Computed values

am-InGaZnO4, Ga atom (bonded to 5 O; 2.80 Å from the defect) at an O vacancy (charge +2; the missing O was bonded to 2 In, 1 Ga and 1 Zn; nearest metals In at 2.3 Å, Zn at 2.4 Å, In at 2.5 Å, Ga at 2.8 Å and Zn at 3.3 Å) | LAK on r²SCAN geometries (remark: such values missed their lab check; a learned potential made the glass) | ⁷¹Ga quadrupole coupling C_Q (eQV_zz/h): 21.5 MHz